Calculated properties

formula & space group & system & method & result \\
\hline
ordered CdS0.6Se0.4 & No. 8 & +3% biaxial strain parallel to (001), zero out-of-plane strain & Stillinger-Weber (force field) & energy relative to the unstrained cell 19.27 meV/atom; mean in-plane stress, positive in tension 3.777 GPa \\
GeSSe & P3m1 & - & PBE+D3(BJ) & elastic constant C44 11.24 GPa \\
lead zirconate titanate 50/50 (Pb2ZrTiO6) & No. 25 & -2% uniaxial strain parallel to [001] & DFT-PBE & energy relative to the unstrained cell 0.564 meV/atom; uniaxial stress, positive in tension -0.541 GPa \\
HfTi2Nb2N5 & R-3m & - & DFT-PBEsol & lattice constant a 3.063 Å; lattice constant c 37.68 Å; density 8.623 g/cm³; mean distance to the nearest neighbour 2.150 Å; shortest distance from Hf to its first shell of neighbours 2.208 Å; longest distance from Hf to its first shell of neighbours 2.208 Å \\